DFT results

wurtzite Al0.75Sc0.25N with La on 2.08% of the cation sites, stress-free, one quasi-random Al35Sc12LaN48 cell by r²SCAN+rVV10 (remark: this method missed its lab check) => εxx^∞ (x ⊥ c) 4.93, high-frequency relative permittivity ε∞ along c 5.10
wurtzite GaN with 33.3% Y on the cation sublattice, (0001) film, +2% biaxial strain, one Ga32Y16N48 SQS by GGA-PBEsol (remark: the same calculation in r2SCAN+rVV10 missed its lab check) => εxx^∞ (x ⊥ c) 6.69, high-frequency relative permittivity ε∞ along c 6.73